Computed values

Task: estimate the LDA result for the (100) surface of AuAsO4 (I-4) (12.1 Å film) (remark: doubtful: it includes the strain energy of another functional's geometry).
Answer: surface energy 0.42 J/m²

Task: estimate the SevenNet-0+D3(BJ) (machine-learned potential) result for a neutral nitrogen monovacancy (2-fold site) in SrN6 (Fddd) (56-atom cell, N-rich).
Answer: formation energy -0.47 eV